Computed values

compound, space group, theory, remark, static dielectric constant ε0
TeSO4, "Cc, #9", r²SCAN, -, 16.5
LiScGeO4, "Pnma, #62", r²SCAN, -, 13.1
CsNH2SO3, "Pnma, #62", r²SCAN, has imaginary modes, 6.2
CaLa2B10O19, "C2, #5", r²SCAN, -, 8.5